FePtGeSi in P21; DFT-PBE (remark: doubtful); mean distance from the Pt site to its 13 nearest neighbours: 2.756 Å